DFT results

Compound	Symmetry	System	Method	Remark	Result
AlN	P6_3mc, No. 186	Sn on Al's site at the threading screw (c-type) dislocation, b = [0001], u = [0001], lowest-energy core of those found, linear defect density 1/(10.0 Å)	dielectric-dependent r2SCAN hybrid on r2SCAN geometries	the same calculation in r2SCAN missed its lab check in Si	defect–dislocation interaction energy at defect charge q = +1, with attraction counted as positive 1.46 eV
amorphous InGaZnO4 with 6.9 OH per nm²	-	reaction O-H* + GaCl3 → O-GaCl2* + HCl (first ligand exchange), 1.16 nm² cell	transition-state theory on r2SCAN+rVV10	this method missed its lab check on barriers; one patch of a glass that a learned potential made; the products lie above the transition state	log10 of the rate constant (s⁻¹) for reaction from the adsorbed state at 100 °C -3.9; log10 of the rate constant (s⁻¹) for reaction from the adsorbed state at 200 °C -0.4; log10 of the rate constant (s⁻¹) for reaction from the adsorbed state at 300 °C 1.9; log10 of the rate constant (s⁻¹) for reaction from the adsorbed state at 400 °C 3.5
wurtzite GaN	P6_3mc, No. 186	point defect Nb_Ga, defect charge +1, spin moment 1 μB, 1×10²⁰ defects per cm³, phonon-electron scattering not included	PBEsol (partly with r2SCAN force constants) + T-matrix and Boltzmann transport	the same calculation in r2SCAN missed its lab check on dopants that give free carriers; the defect's scattering is probably a little low; leaves out scattering by the defect's spin or reorientation; from a small supercell, whose images affect the defect strongly; sensitive to a small gap between the defect's levels	lattice thermal conductivity perpendicular to the c axis at room temperature 106 W/(m K); lattice contribution to the thermal conductivity in the c direction at room temperature 99.4 W/(m K)
clean AlAs(110) surface	-	reaction SbH3(g) → SbH2* + H* (dissociative adsorption; SbH2 goes to the Al atom and H to the As atom) at two bonded surface atoms (bare Al and bare As), 1.36 nm² supercell	transition-state theory on rev-vdW-DF2//r2SCAN+rVV10	r2SCAN+rVV10 missed its lab check on barriers	log10 reaction rate (s⁻¹ per free site, from the gas, 1 Torr, 400 °C) 1.4; log10 reaction rate (s⁻¹ per free site, from the gas, 1 Torr, 550 °C) 1.7; log10 reaction rate (s⁻¹ per free site, from the gas, 1 Torr, 700 °C) 1.9; log10 of the rate constant (s⁻¹) for reaction from the adsorbed state at 400 °C 7.3; log10 of the rate constant (s⁻¹) for reaction from the adsorbed state at 550 °C 8.3; log10 of the rate constant (s⁻¹) for reaction from the adsorbed state at 700 °C 9.0
shorted capacitor of tetragonal (P4mm) PbTiO3 (001) between Ru(0001) electrodes	-	11 cation planes thick, ending in TiO2, hcp Ru strained to fit the film, abrupt single-domain model	RPBE on r2SCAN+rVV10 geometries	the same calculation in r2SCAN+rVV10 missed its lab check; a band edge is near the Fermi level in r2SCAN+rVV10, so carriers may spill into the film; electrons in the film probably pin an interface's barrier; includes any change in the interface's bonding	electron barrier change ΔΦn upon polarization switching (away from the electrode minus toward it) 0.15 eV
CCHC(O)O(ads) → CHC(ads) + CO2(ads) on Pt(111)	-	-	harmonic transition-state theory on optB88-vdW//rev-vdW-DF2	the same calculation in rev-vdW-DF2 missed its lab check on barriers	200 °C forward rate constant, log10(k/s⁻¹) 4.6; 300 °C forward rate constant, log10(k/s⁻¹) 6.3; 400 °C forward rate constant, log10(k/s⁻¹) 7.6; log10 of the reverse rate coefficient in s⁻¹ per surface site at 300 °C, for unit coverages of the reacting species 4.4
ScF3(100) at its fivefold site	-	reaction Sc* + 3 F* + 2 Zn(C2H5)2(g) → Sc vacancy + ScF(C2H5)2(g) + 2 ZnF(C2H5)(g) at a top Sc atom (originally bonded to 5 F), 1.62 nm² surface cell	HSE06-D3(BJ)//r2SCAN+rVV10	r2SCAN+rVV10 missed its lab check on which materials etch; includes a rearrangement of the surface; the vacancy's form may be peculiar to r2SCAN+rVV10	overall reaction energy, normalised to the number of atoms removed 8.50 eV
monoclinic ZrO2	P21/c	Cr on Zr's site, charge +1, spin 1/2, about C1 symmetry, nucleus: Zr with 7 O at 2.06 to 2.31 Å, 3.33 Å from the atom with the most spin	DD-PBE0 on HSE06 geometries	hardly checked against measurements for such a metal; the isotropic part is numerically unsure by about 3 MHz; the isotropic part lacks core polarization	⁹¹Zr isotropic hyperfine coupling constant -9.60 MHz
atomic F adsorbed on Si-terminated Mo3Si(110) precovered with 17.7 F per nm²	-	surface cell area 1.35 nm²	RPBE//rev-vdW-DF2	the same calculation in rev-vdW-DF2 missed its lab check on clean surfaces; the surface itself rearranges; the layer rearranges into a higher form than its reference, and a lower one may exist	E_ads (negative if bound) -3.24 eV; adsorption energy difference from the bare surface (positive if weaker) 1.45 eV
InAl3As4	P-43m	Cu on In's site, an ordered alloy	DD-RSH-CAM	this method missed its lab check	max. stable charge state q 0.00 e; lowest stable charge state -2 e
the third transition state in the aqueous cleavage of the Ge-Ge bond of Ge(GeH3)(OH)2-GeH3 (a cluster model of germanium) by water	-	4 further explicit waters, in pure water, associative path; at this point: H transfer	B3LYP-D4/C-PCM	-	Ge–Ge distance to the leaving group 4.475 Å; magnitude of the imaginary frequency ν‡ 783 1/cm
a-InGaO (In:Ga = 3:1)	-	O atom (bonded to 1 In and 2 Ga at 1.81 to 2.20 Å), no defects, quench #5	LAK on r2SCAN geometries	such values missed their lab check; a learned potential made the glass	oxygen-17 quadrupolar coupling C_Q 5.20 MHz
α-quartz SiO2	P3221	Zr on Si's site next to Zr on Si's site, charge +1, spin 1/2, about C1 symmetry, nucleus: O with 1 Si at 1.62 Å and 1 Zr at 1.93 Å, 2.47 Å from the atom with the most spin	r2SCAN on HSE06 geometries	-	eQV_zz/h at the ¹⁷O nucleus -2.31 MHz; integrated spin magnetization in the atom's Voronoi volume 0.086 electrons
short-circuited Mo(110)/Hf0.5Zr0.5O2(001)/Mo(110) capacitor with a polar Pca2_1 film	-	8 cation planes thick, ordered alloy, bcc Mo strained to fit the film, abrupt single-domain model, polarization counted from cubic fluorite, polarized from bottom to top, with one added O atom in the top electrode, one per 79 Å², neutral cell, planes counted from the interface that the polarization points away from	r2SCAN+rVV10	not checked against measurements	mean cation Bader charge q_Bader in cation plane 7 2.66 e; mean cation Bader charge q_Bader in cation plane 8 2.25 e
TiN	Fm-3m	ordered alloy with Fe on 1 of 8 Ti sites, neutral Ti7FeN8 cell of symmetry Fm-3m	r2SCAN	good to about 1 Å³	(V_alloy − V_host) per Fe atom 0.0 Å^3
reaction Ni(tmeda)(CH3)Cl* → Ni(tmeda)Cl* + CH3* on Ni(111)	-	tmeda: tetramethylethylenediamine	rev-vdW-DF2	the barrier may be far too high, as the path may not begin at the reactant's lowest pose; the saddle is mainly another motion than the bond's breaking; further bonds break past the saddle	Ni–C distance in the transition state, breaking bond 1.91 Å; abs(ν_imag) at the TS, rigid slab 35 1/cm; q_Bader(ads) at the TS 0.01 e; ΔZPE‡ (forward) 0.00 eV
amorphous In-Ga-Zn oxide (In:Ga:Zn = 10:1:1)	-	O atom (bonded to 3 In and 1 Zn; 3.42 Å from the defect) at an O vacancy (charge 0; the missing O was bonded to 3 In; nearest metals In at 2.1 Å, In at 2.2 Å, In at 2.8 Å, In at 3.6 Å and In at 3.6 Å)	HSE06 on r2SCAN geometries	such values missed their lab check; a learned potential made the glass; it may ionize in a larger cell; includes a lasting rearrangement of the glass	oxygen-17 quadrupolar coupling C_Q 3.02 MHz
Al(C2H5)2Cp adsorbed on Al/Cu-terminated η2-CuAl(001) (axes b < c < a)	-	-	optB88-vdW//rev-vdW-DF2	the same calculation in rev-vdW-DF2 missed its lab check; an adsorbate's ring lies on the surface, and has nearly left its metal	formation energy (against Al(C2H5)2Cp(g)) -1.75 eV; formation energy, ΔE_form, using solid Al, CH4 gas and H2 gas as references 6.66 eV
H_i in the interfacial region of HfSiO4 on Si(001)	-	7.9 Å into the Si from interface 2, the lower (001) face of Si against HfSiO4, bonded to 2 Si at charge +1, bonded to 1 Si at charge -1, Fermi level at the VBM of Si, against H2 molecules	HSE06	one site in one model; not checked against measurements	defect formation energy E_f for q = +1 0.87 eV; defect formation energy E_f for q = 0 1.70 eV; defect formation energy E_f for q = -1 2.43 eV
2H-MoSe2	P6_3/mmc, No. 194	point defect Gd_Mo	HSE06	a charge may not be stable; not checked against measurements	lowest stable charge state -3 e
Ta4N5	I4/m, No. 87	F trapped at a vacancy of Ta	r2SCAN	not checked against measurements	common logarithm of the vacancy content per matrix atom that puts half of the F in F–vacancy complexes at 100 °C -13.6; common logarithm of the vacancy content per matrix atom that puts half of the F in F–vacancy complexes at 400 °C -7.7; common logarithm of the vacancy content per matrix atom that puts half of the F in F–vacancy complexes at 800 °C -4.9
4H-SiC	P6_3mc, No. 186	(F_C–Si_C) defect complex, 4H polytype, charge 0, spin 1/2, on the quasi-cubic site of C and the quasi-cubic site of C, about C1 symmetry, nucleus: Si with 3 C at 1.86 to 1.88 Å, with the most spin	DD-PBE0 on HSE06 geometries	-	integrated spin magnetization in the atom's Voronoi volume 0.397 electrons
reaction Rh(Cp)* + O* → Rh(cyclo[CCHCHCHCH])* + OH* on Rh(100)	-	-	r2SCAN+rVV10//rev-vdW-DF2	the same calculation in rev-vdW-DF2 missed its lab check	reaction barrier referenced to the separately adsorbed reactants 1.48 eV
gaseous Sc(CH3S)Br2	-	-	ωB97X-D3(BJ)	-	total dipole moment 1.83 D
hydroxylated rutile SnO2(110), with 4.7 terminal OH and 4.7 bridging OH per nm²	-	ordered monolayer of the silanetriol C8H20O3Si (O-H* + R-Si(OH)3 → O-Si(OH)2R* + H2O, R = octyl), packing density 3.11 molecules/nm², 2 per supercell	r2SCAN+rVV10 on rev-vdW-DF2 geometries	not checked against measurements; sensitive to the slab's thickness; the silanes aren't cross-linked	monolayer formation energy per molecule from the uncoated substrate and the vapor (negative values favorable) -1.11 eV
solid In2(NHtBu)2(NMe2)4	-	molecular solid, space group: P21/c, formula units per primitive cell: 2, packing: hypothetical, from the Al analog	rev-vdW-DF2	the real compound may be bridged, and far less volatile	mean distance between bonded indium and nitrogen atoms 2.154 Å; smallest intermolecular C–H separation 2.80 Å; shortest intermolecular H···H distance 2.28 Å; smallest intermolecular N–H separation 2.83 Å
clean Ge(001)-2×1	-	reaction SbH3(g) → SbH2* + H* (dissociative adsorption; SbH2 goes to the Ge atom and H to the Sn atom) at neighbouring atoms of two dimers in one row (bare Ge and bare Sn), 2.56 nm² cell	transition-state theory on rev-vdW-DF2//r2SCAN+rVV10	r2SCAN+rVV10 missed its lab check on barriers; a barrierless path may exist	base-10 logarithm of the per-site rate (s⁻¹, per free site) of barrier crossing from the gas at 1 Torr and 300 °C 3.2; base-10 logarithm of the per-site rate (s⁻¹, per free site) of barrier crossing from the gas at 1 Torr and 400 °C 3.0; base-10 logarithm of the per-site rate (s⁻¹, per free site) of barrier crossing from the gas at 1 Torr and 500 °C 2.9; log10 of the rate constant in s⁻¹ from the adsorbed state at 300 °C 8.6; log10 of the rate constant in s⁻¹ from the adsorbed state at 400 °C 9.1; log10 of the rate constant in s⁻¹ from the adsorbed state at 500 °C 9.5
amorphous phase of In-Ga-Zn-O with 1:1:4 cation stoichiometry	-	Ga atom (bonded to 4 O at 1.81 to 1.85 Å), no defects, quench #6	r2SCAN with semicore states	such values missed their lab check; a learned potential made the glass	⁷¹Ga quadrupole coupling C_Q (eQV_zz/h) 16.1 MHz
defect complex of an oxygen vacancy and an added nitrogen atom near the a-SiO2/a-InGaZnO4 heterointerface	-	a-SiO2 side of interface 1, d = 5.6 Å	HSE06	one site in one model	total spin magnetization in charge state -1 0.00 μB; shortest bond distance from the N atom, to a neighbouring Si, charge state -1 1.605 Å; IAO atomic charge of N for the defect in charge state -1 -1.23 e
ZrO2:Zn,W (6.25 and 6.25 cat%, respectively) in the monoclinic P21/c phase	-	fully relaxed Zr28Zn2W2O64 supercell, one special quasi-random structure	r2SCAN	-	tr(ε^S)/3 (static, relative) 21.7; ε_min^S (static, smallest principal value) 17.7; second-largest principal static permittivity at constant strain 23.0; largest principal low-frequency dielectric constant, clamped (fixed strain) 24.3
pristine β-Ga2O3(010)	-	C atom (in C4H10Ga; bonded to 3 H and C; 3.0 Å above the adsorbate-free surface's top heavy atom) of reacted GaEt3 (split into C4H10Ga (on O) and C2H5 (on Ga)), 0.73 nm⁻² coverage	PBEsol ΔSCF on r2SCAN+rVV10 geometries	not checked against measurements; the surface is metastable, as it has a lower form; other products may be lower	C 1s core-level shift with respect to C bound to 3 H and one C in gas-phase triethylgallium 0.37 eV
unmodified RuAl (110) surface	-	ordered monolayer of the phosphonic acid C8H19O3P (R-PO(OH)2 → RPO3* + H2, R = octyl), packing density 3.19 molecules/nm², 2 per supercell	optB88-vdW on rev-vdW-DF2 geometries	this kind of calculation missed its lab check; r2SCAN+rVV10's magnetism here may be an artefact; such changes were mostly too negative; noisy by about 0.05 eV; the molecules pull a cation off the surface, and may etch it	work function shift relative to the uncoated surface -1.16 eV